Calculated properties

r2SCAN+rVV10 run on Sr2Ca3V3O13 [P1] finished: depth of the hole polaron level = 2.34 eV, energy gain upon hole self-trapping = 1.26 eV
r²SCAN run on RbNaGe2O5 [P21/c, No. 14] finished: depth of the hole polaron level = 2.25 eV, energy gain upon hole self-trapping = 1.00 eV
r²SCAN run on MgZr4O9 [C2/m, No. 12] finished: depth of the hole polaron level = 1.97 eV, energy gain upon hole self-trapping = 0.83 eV, energy level above the VBM of a hole self-trapped on O = 1.97 eV
r2SCAN+rVV10 run on SnGeClF3 [P213, No. 198] finished: depth of the hole polaron level = 2.95 eV, energy gain upon hole self-trapping = 1.10 eV
r2SCAN+rVV10 run on C2H6ON2 [P21/c, No. 14] finished: depth of the hole polaron level = 1.30 eV, energy gain upon hole self-trapping = 0.52 eV
r²SCAN run on Ca12Te4O25 [P1] finished: depth of the hole polaron level = 2.68 eV, energy gain upon hole self-trapping = 1.34 eV
r²SCAN run on Bi4MgO9 [P2/c, No. 13] finished: depth of the hole polaron level = 0.75 eV, energy gain upon hole self-trapping = 0.26 eV
r²SCAN run on RaSr2(O2)3 [C2/m, No. 12] finished: depth of the hole polaron level = 2.60 eV, energy gain upon hole self-trapping = 1.12 eV
r²SCAN run on MgBe2H6 [Ibam, No. 72] finished: depth of the hole polaron level = 3.40 eV, energy gain upon hole self-trapping = 1.20 eV
r²SCAN run on Ca9CdO10 [C2/m, No. 12] finished: depth of the hole polaron level = 1.23 eV, energy gain upon hole self-trapping = 0.51 eV
r²SCAN run on Ca4Ga4Al2O12(O2) [C2, No. 5] finished: depth of the hole polaron level = 2.90 eV, energy gain upon hole self-trapping = 1.43 eV
r²SCAN run on HfO2 [Pca21] finished: depth of the hole polaron level = 1.63 eV, energy gain upon hole self-trapping = 0.57 eV
r²SCAN run on SrGa2(SeO3)4 [P-1, No. 2] finished: depth of the hole polaron level = 1.99 eV, energy gain upon hole self-trapping = 0.81 eV
r²SCAN run on Ge3Te2O12 [R-3] finished: depth of the hole polaron level = 1.37 eV, energy gain upon hole self-trapping = 0.55 eV, energy level above the VBM of a hole self-trapped on O = 1.37 eV
r²SCAN run on Zn3V2O8 [P21/c] finished: depth of the hole polaron level = 1.68 eV, energy gain upon hole self-trapping = 0.52 eV
r²SCAN run on Ba2Bi2O5 [P21/c, No. 14] finished: depth of the hole polaron level = 1.05 eV, energy gain upon hole self-trapping = 0.38 eV
r²SCAN run on Rb6Al3H4F11 [P-42m, No. 111] finished: depth of the hole polaron level = 3.74 eV, energy gain upon hole self-trapping = 1.52 eV
r2SCAN+rVV10 run on Be6BPO4N4 [P-42m, No. 111] finished: depth of the hole polaron level = 0.96 eV, energy gain upon hole self-trapping = 0.28 eV
r2SCAN+rVV10 run on Na3Li(C2O4)2 [P-1, No. 2] finished: depth of the hole polaron level = 3.31 eV, energy gain upon hole self-trapping = 1.32 eV
r²SCAN run on Y3BiO6 [R-3, No. 148] finished: depth of the hole polaron level = 1.76 eV, energy gain upon hole self-trapping = 0.78 eV
r²SCAN run on barium tetrafluoridobromate(III) [I-4, No. 82] finished: depth of the hole polaron level = 3.21 eV, energy gain upon hole self-trapping = 1.34 eV, activation energy for hole hopping = 0.55 eV
r²SCAN run on Rb2(NO2)Br [Amm2, No. 38] finished: depth of the hole polaron level = 3.28 eV, energy gain upon hole self-trapping = 1.54 eV
r²SCAN run on Ba3W2O9 [R-3c, No. 167] finished: depth of the hole polaron level = 2.22 eV, energy gain upon hole self-trapping = 0.82 eV
r²SCAN run on Ca8Ga12O25(O2) [Cmm2, No. 35] finished: depth of the hole polaron level = 2.81 eV, energy gain upon hole self-trapping = 1.39 eV, energy level above the VBM of a hole self-trapped on O = 2.81 eV